{"formula": "Sn2Ag3Ge3P6 (110) surface", "sg": "No. 217", "case": "outermost layer a half layer of Ag, subsurface Ag2Sn2P2, from the bulk band edges", "xc": "HSE06 hybrid DFT", "IP [eV]": 4.20}